{"compound": "ZrVSe₄", "space_group": "C2/m, #12", "method": "HSE06", "calculated bandgap energy [eV]": 0.00}